formula & theory & internal C-H bond length of the adsorbate [Å] \\
\hline
Mo(N(CH3)2)4 adsorbed on Mo(111) & rev-vdW-DF2 & 1.15 \\